The (010) face of CuGa₂AsSe₂ (space group No. 36) (3.4 Å thick film) was studied in DFT-PBEsol, where its surface energy γ equals 0.33 J m-2. Within DFT-HSE06, the (010) surface of YScGe2 (space group Pmc21) (11.1 Å film) (remark: doubtful: it includes the strain energy of another functional's geometry) is found to have a surface energy γ of 1.54 J m-2.